First-principles data

V$_8$C$_2$N in C2/m
functional: r2SCAN
DOS at E$_F$: 0.58 per eV per atom